According to HSE06@PBE, a (11-20) slab of CuPt-ordered AlGaAs2 (10.0 Å thick film) has a calculated smallest direct gap of 1.768 eV.